Calculated properties

DFT (r2SCAN) run on Mg3Pt [P63/mmc], (10-11) surface, ending in Mg over 2 Mg finished: scalar surface stress ½ Tr f (positive if tensile) = 1.2 N/m
r2SCAN+U run on MoSr2O4 (100) [No. 61], half a plane of O termination above Sr2MoO2 finished: scalar surface stress ½ Tr f (positive if tensile) = 0.8 N/m